DFT-r2SCAN gives CuPd2Ta [Pmmn] a K0 of 216 GPa.
DFT-r2SCAN predicts that thortveitite-type nickel diarsenate has a density of 4.97 g/cm3, a decomposition energy (negative if stable) of 38 meV/atom and an atomisation energy per atom of 4.45 eV per atom.
DFT-r2SCAN gives the (151) face of In3MgZr2 [Cmmm] a work function of 3.96 eV.
DFT-r2SCAN predicts that Al6Ru [Cmcm] has a magnetic moment of 0.00 μB per atom.
DFT-PBEsol gives In2BiAs [I-42d] an average volume per atom of 32.7 Å³/atom.
DFT-r2SCAN predicts that interstitial B in MoRu7 [P-6m2] has a B–host binding energy for a single guest atom of -0.35 eV, an excess volume of the cell with one added B atom over the pristine cell of 8.3 Å³ and a change in total magnetic moment of the cell on adding one B atom of 0.00 μB.
DFT-r2SCAN gives Hf5O2 [C2/c] an elongation of the crystal's equilibrium form of 1.03, a flatness of the equilibrium crystal habit of 1.02, a dominant facet family's share of the equilibrium crystal shape (ECS) area of 25 %, an area-averaged γ of the equilibrium crystal shape (ECS) of 1.957 J/m², an E_form (5 nm NP) of -1.386 eV per atom and a Wadell sphericity of the Wulff polyhedron of 0.94.
DFT-r2SCAN predicts that Hg3Zr5 [P4/mmm] has an average volume per atom of 21.9 Å³/atom.
DFT-r2SCAN predicts that NbPZr [Pnma] has a magnetic moment of 0.00 μB per atom.
DFT-r2SCAN predicts that Al3FeMn2 [C2/m] has a magnetic moment of 0.00 μB per atom.
DFT-HSE06 predicts that Al4C4Sn [P63mc] has a theoretical VBM–CBM gap of 1.44 eV.
r²SCAN+rVV10 predicts that Al2Fe2S5 [P2/c] has a density of 3.18 g/cm3 and an atomisation energy per atom of 4.50 eV per atom.